Simulation summary

the step with initial state CH* and final state C* + H* on Ir (100) was studied in r2SCAN+rVV10//rev-vdW-DF2 (remark: the same calculation in rev-vdW-DF2 missed its lab check), where its activation energy from the adsorbed reactant equals 1.06 eV. the reaction Rh(C2H4)2(acac)* → Rh(CH3C(O)CHC(CH2)O)(C2H4)2* + H* on Rh(211) precovered with 5.6 CH3 per nm² (1.78 nm² cell, acac: acetylacetonate) was studied in rev-vdW-DF2 (remark: this method missed its lab check on clean surfaces' barriers), where its activation energy from the adsorbed reactant equals 0.65 eV and its saddle-point energy with respect to the gaseous reactant equals -0.30 eV. the reaction PF* → F* + P* on Si-terminated Mo5Si3(110) was studied in RPBE//rev-vdW-DF2, where its activation energy from the adsorbed reactant equals 0.26 eV. the reaction Ru(chd)(CO)* → Ru(chd)* + CO* on Al/Ru-terminated RuAl(110) (chd: 1,3-cyclohexadiene) was studied in rev-vdW-DF2 (remark: this method missed its lab check), where its activation energy from the adsorbed reactant equals 0.38 eV. Within RPBE//rev-vdW-DF2, the Mo–(CH3)3CN bond scission step Mo((CH3)3CN)2(N(CH3)2)2* → Mo((CH3)3CN)(N(CH3)2)2* + (CH3)3CN* on an Mo(321) surface carrying 5.4 Al atoms nm⁻² (1.67 nm² cell) (remark: the reactant is unbound in this method, so this means little) is found to have an activation energy from the adsorbed reactant of 0.05 eV. Within rev-vdW-DF2, the surface reaction NiCl2_ad → NiCl_ad + Cl_ad on Si-terminated NiSi2(111) in the presence of 7.8 coadsorbed H per nm² (1.15 nm² cell) (remark: this method missed its lab check on clean surfaces' barriers; the layer rearranges into a higher form than its reference, and a lower one may exist; it may split as it lands) is found to have an activation energy from the adsorbed reactant of 0.42 eV. Within RPBE//rev-vdW-DF2, the reaction CNH* → CN* + H* on Si-terminated HfSi(210) (axes b < c < a) is found to have an activation energy from the adsorbed reactant of 0.83 eV. Within optB88-vdW//rev-vdW-DF2, the reaction Al(acac)(CH3)* → Al(acac)* + CH3* on Ru(10-11) (acac: acetylacetonate) (remark: the same calculation in rev-vdW-DF2 missed its lab check) is found to have an activation energy from the adsorbed reactant of 0.87 eV. Within r2SCAN+rVV10//rev-vdW-DF2, Co(CH2CHCH2)(CO)3(a) → Co(CH2CHCH2)(CO)2(a) + CO(a), CoSi2(110), Co/Si termination (remark: the same calculation in rev-vdW-DF2 missed its lab check; an adsorbed state has a lower form, perhaps behind a barrier; DFT didn't follow the whole path) is found to have an activation energy from the adsorbed reactant of 0.12 eV. the reaction Ni(dmap)2* → Ni(CH3N(CH3)CH2C(CH3)O)(dmap)* + H* on Ni/Si-terminated NiSi(111) precovered with 2.6 H per nm² (1.54 nm² cell, dmap: 1-dimethylamino-2-propoxide) was studied in r2SCAN+rVV10//rev-vdW-DF2 (remark: the same calculation in rev-vdW-DF2 missed its lab check on clean surfaces' barriers; the layer rearranges into a higher form than its reference, and a lower one may exist), where its activation energy from the adsorbed reactant equals 1.87 eV and its saddle-point energy with respect to the gaseous reactant equals -2.41 eV. the reaction Si2H6* → 2 SiH3* on Co/Si-terminated CoSi(100) precovered with 13.7 Si per nm² (1.17 nm² cell) was studied in optB88-vdW//rev-vdW-DF2 (remark: the same calculation in rev-vdW-DF2 missed its lab check on clean surfaces' barriers), where its activation energy from the adsorbed reactant equals 1.05 eV, its reverse E_a relative to isolated adsorbed products equals 2.35 eV and its saddle-point energy with respect to the gaseous reactant equals 0.57 eV. Al(N(CH3)2)(CH3O)* -> Al(CH3O)* + N(CH3)2* on D023-ZrAl3(110), Al terminated was studied in RPBE//rev-vdW-DF2, where its activation energy from the adsorbed reactant equals 0.84 eV.